Computed values

Formula & Case & Theory & Remark & Lattice constant a [Å] & Lattice constant b [Å] & Lattice constant c [Å] & Volume per formula unit [Å³] & Largest deviation of a cell angle from 90° [degrees] \\
\hline
a (001) superlattice of anatase TiO2 and ZrO2 & 1 and 1 cation planes in turn, stress-free, space group C2, the ideal anatase cell's axes a ≤ b & r2SCAN+rVV10 & not checked against measurements & 3.913 & 3.913 & 10.074 & 38.55 & 0.6 \\